compound	symmetry	theory	remark	energy of mixing from BaGa5 and BaAu5 in the P6/mmm structure [meV/atom]
BaGa2Au3 intermetallic	P-3m1, no. 164	PBE	doubtful: it includes the strain energy of another functional's geometry	-158.9